DFT results

gas-phase ion-pair formation e⁻ + RhMeF → RhMe⁺ + F⁻ + e⁻
functional: r2SCAN-D4//ωB97X-D3(BJ)
remark: not checked against measurements
thermochemical onset at 0 K: 8.69 eV

e + FeF(CO)2 → F + Fe(CO)2+ + 2e (dissociative ionization, gas phase)
functional: ωB97M-V//ωB97X-D3(BJ)
remark: not checked against measurements; a ground state's spin is unsure
thermochemical onset at 0 K: 11.38 eV

the gas-phase ion-pair formation e⁻ + IrMeCl2 → IrCl2⁻ + CH3⁺ + e⁻
functional: ωB97M-V//ωB97X-D3(BJ)
remark: not checked against measurements
thermochemical onset at 0 K: 8.94 eV

gas-phase electron-impact dissociative ionization OsI2 + e⁻ → I⁺ + OsI + 2e⁻
functional: PBE0-D3(BJ)//ωB97X-D3(BJ)
remark: not checked against measurements; includes a large, rough spin-orbit shift
thermochemical onset at 0 K: 13.43 eV

the gas-phase ion-pair formation e⁻ + CF3CH=CHCF3 → CF3CHCH⁻ + CF3⁺ + e⁻, parent molecule: (E)-1,1,1,4,4,4-hexafluoro-2-butene
functional: r2SCAN-D4//ωB97X-D3(BJ)
remark: not checked against measurements
thermochemical onset at 0 K: 12.00 eV

e + GeBr2 → Br + GeBr+ + 2e (dissociative ionization, gas phase)
functional: PBE0-D3(BJ)//ωB97X-D3(BJ)
remark: not checked against measurements
thermochemical onset at 0 K: 10.80 eV

the gas-phase dissociative ionization e⁻ + Mo(O)MeCl → MoMeCl + O⁺ + 2 e⁻
functional: CCSD(T)//ωB97X-D3(BJ)
remark: not checked against measurements; a large triples correction
thermochemical onset at 0 K: 20.32 eV

gas-phase electron-impact dissociative ionization HfH3 + e⁻ → H⁺ + HfH2 + 2e⁻
functional: B2GP-PLYP-D3(BJ)//ωB97X-D3(BJ)
remark: not checked against measurements
thermochemical onset at 0 K: 16.74 eV

gas-phase dissociative ionization e⁻ + InCl(OiPr) → InCl + OiPr⁺ (rearranged) + 2 e⁻
functional: PBE0-D3(BJ)//ωB97X-D3(BJ)
remark: not checked against measurements
thermochemical onset at 0 K: 6.75 eV

ionizing electron–CH2FCF3 collision producing CF3 + CH2F⁺ + 2e in the gas phase, parent molecule: 1,1,1,2-tetrafluoroethane
functional: r2SCAN-D4//ωB97X-D3(BJ)
thermochemical onset at 0 K: 13.05 eV

the gas-phase dissociative ionization e⁻ + WO(NH2) → WO + NH2⁺ + 2 e⁻
functional: PBE0-D3(BJ)//ωB97X-D3(BJ)
remark: not checked against measurements; a ground state's spin is unsure
thermochemical onset at 0 K: 15.18 eV

gas-phase dissociative ionization e⁻ + ZnMe(NEt2) → ZnMe⁺ + NEt2 + 2 e⁻
functional: PBE0-D3(BJ)//ωB97X-D3(BJ)
remark: not checked against measurements
thermochemical onset at 0 K: 10.21 eV

gas-phase dissociative electron attachment e⁻ + TaCl5(thf) → TaCl4(thf)⁻ + Cl, thf: tetrahydrofuran
functional: PBE0-D3(BJ)//ωB97X-D3(BJ)
remark: not checked against measurements
thermochemical onset at 0 K: 2.37 eV

dipolar dissociation (DD) channel e⁻ + RhI2 → I⁻ + [RhI]⁺ + e⁻ (gas phase)
functional: r2SCAN-D4//ωB97X-D3(BJ)
remark: not checked against measurements; a ground state's spin is unsure
thermochemical onset at 0 K: 7.50 eV

gas-phase dissociative ionization e⁻ + WCl5(OMe2) → WCl4(OMe2) + Cl⁺ + 2 e⁻
functional: B2GP-PLYP-D3(BJ)//ωB97X-D3(BJ)
remark: not checked against measurements
thermochemical onset at 0 K: 15.76 eV

process e⁻ + S(OH) → S⁻ + OH (DEA, gas phase)
functional: CCSD(T)//ωB97X-D3(BJ)
remark: not checked against measurements
thermochemical onset at 0 K: 1.17 eV

dipolar dissociation (DD) channel e⁻ + RuH(CO)3 → H⁻ + [Ru(CO)3]⁺ + e⁻ (gas phase)
functional: ωB97M-V//ωB97X-D3(BJ)
remark: not checked against measurements
thermochemical onset at 0 K: 9.18 eV

gas-phase dissociative ionization e⁻ + GeH2(NCMe) → GeH2 + MeCN⁺ + 2 e⁻, NCMe: acetonitrile
functional: PBE0-D3(BJ)//ωB97X-D3(BJ)
remark: not checked against measurements
thermochemical onset at 0 K: 12.55 eV

gas-phase dissociative ionization e⁻ + ZnCl2(py) → ZnCl(py) + Cl⁺ + 2 e⁻, py: pyridine
functional: ωB97M-V//ωB97X-D3(BJ)
remark: not checked against measurements
thermochemical onset at 0 K: 17.77 eV

dissociation of an isolated ScI2(OH) molecule into ScI(OH) and I⁻ upon capture of a free electron
functional: r2SCAN-D4//ωB97X-D3(BJ)
remark: not checked against measurements
thermochemical onset at 0 K: 0.82 eV

gas-phase ion-pair formation e⁻ + HfEt(NMe2) → Hf(NMe2)⁺ + C2H5⁻ + e⁻
functional: CCSD(T)//ωB97X-D3(BJ)
remark: not checked against measurements; the spin-orbit correction may lower a closed shell slightly too much; spin-contaminated
thermochemical onset at 0 K: 9.00 eV

dissociative electron attachment to gas-phase PtO(OH)2 producing PtO(OH)⁻ and OH
functional: PBE0-D3(BJ)//ωB97X-D3(BJ)
remark: not checked against measurements
thermochemical onset at 0 K: -0.59 eV

the gas-phase dissociative electron attachment e⁻ + InH2(OEt) → InH2⁻ + OEt
functional: PBE0-D3(BJ)//ωB97X-D3(BJ)
remark: not checked against measurements; a structure keeps a stray imaginary mode
thermochemical onset at 0 K: 1.79 eV

gas-phase dissociative electron attachment e⁻ + GeMe3(SiH3) → GeMe2(SiH3)⁻ + CH3
functional: B2GP-PLYP-D3(BJ)//ωB97X-D3(BJ)
remark: not checked against measurements
thermochemical onset at 0 K: 1.69 eV

dipolar dissociation (DD) channel e⁻ + CF2CFCF2 → F⁻ + [CF2CFCF]⁺ + e⁻ (gas phase), parent molecule: pentafluoroallyl radical
functional: ωB97M-V//ωB97X-D3(BJ)
remark: not checked against measurements
thermochemical onset at 0 K: 10.07 eV

gas-phase dissociative ionization e⁻ + MoMeCl5 → MoMeCl4⁺ (rearranged) + Cl + 2 e⁻
functional: r2SCAN-D4//ωB97X-D3(BJ)
remark: not checked against measurements
thermochemical onset at 0 K: 9.77 eV

gas-phase electron-impact dissociative ionization PHBr2 + e⁻ → Br⁺ + PHBr + 2e⁻
functional: PBE0-D3(BJ)//ωB97X-D3(BJ)
remark: not checked against measurements
thermochemical onset at 0 K: 14.43 eV

gas-phase dissociative ionization e⁻ + BMe(OH2) → B(OH2)⁺ + CH3 + 2 e⁻
functional: ωB97M-V//ωB97X-D3(BJ)
remark: not checked against measurements
thermochemical onset at 0 K: 10.10 eV

the gas-phase dissociative electron attachment e⁻ + Al(SiH3) → Al + SiH3⁻
functional: CCSD(T)//ωB97X-D3(BJ)
remark: not checked against measurements
thermochemical onset at 0 K: 1.05 eV

the gas-phase ion-pair formation e⁻ + LaCl3(NHMe2) → LaCl3⁻ + HNMe2⁺ + e⁻
functional: PBE0-D3(BJ)//ωB97X-D3(BJ)
remark: not checked against measurements
thermochemical onset at 0 K: 8.01 eV

gas-phase ion-pair formation e⁻ + TaCl5(NMe3) → TaCl5⁻ + NMe3⁺ + e⁻
functional: B2GP-PLYP-D3(BJ)//ωB97X-D3(BJ)
remark: not checked against measurements
thermochemical onset at 0 K: 6.45 eV

dissociation of an isolated HfF(OH)3 molecule into Hf(OH)3 and F⁻ upon capture of a free electron
functional: CCSD(T)//ωB97X-D3(BJ)
remark: not checked against measurements
thermochemical onset at 0 K: 3.59 eV